DFT results

| compound | space group | method | remark | highest-frequency Γ mode without LO–TO splitting [1/cm] |
|---|---|---|---|---|
| GaVO₄ | Cc, monoclinic | r²SCAN | without LO-TO splitting | 1008 |
| LiAl₂TaN₄ | Pmn2₁, orthorhombic | r²SCAN | without LO-TO splitting | 881 |
| ScNb3O6 | P63/mcm | r2SCANh | without LO-TO splitting | 727 |